First-principles data

crystal; symmetry; functional; calculated energy band gap [eV]
Y4PdGa3; Imm2, #44; DFT-PBEsol; 0.00
CdHgZn6Te8; Cm; PBEsol0; 2.00